Calculated properties

amorphous InGaZnO4 of low density (5.53 g/cm³), Ga atom (neighbours O at 1.84, 1.86 and 1.91 Å; nearest metal Zn at 2.70 Å; 1.58 Å from the defect) with the most spin in its sphere at an O vacancy (charge +1; the missing O was bonded to 2 Ga and 3 Zn; nearest metals Ga at 1.6 Å, Zn at 2.3 Å, Zn at 2.4 Å, Ga at 2.4 Å and Zn at 2.4 Å) by r²SCAN (remark: not checked against measurements; a learned potential made the glass; this method's Ga and In couplings were 30 to 70% too small in two measured radicals; the isotropic part lacks core polarization; this form is never the stable one in HSE06) → isotropic ⁶⁹Ga hyperfine coupling 1636 MHz, principal ⁶⁹Ga hyperfine value (smallest in size) 1575 MHz, principal ⁶⁹Ga hyperfine value (middle in size) 1581 MHz, principal ⁶⁹Ga hyperfine value (largest in size) 1751 MHz
α-quartz SiO2, N-for-O substitution next to a Ge-for-Si substitution, charge 0, spin 1/2, about C1 symmetry, nucleus: N with 1 Si at 1.71 Å and 1 Ge at 1.80 Å, part of the defect and with the most spin by HSE06 → isotropic ¹⁴N hyperfine coupling a 24.9 MHz, axial ¹⁴N hyperfine coupling b (A∥ = a + 2b) 40.8 MHz, quadrupole coupling eQVzz/h of ¹⁴N 5.19 MHz, field-gradient asymmetry η 0.80, net spin on the atom (in its Voronoi cell) 0.902 electrons, net s spin on the atom (in its PAW sphere) 0.020 electrons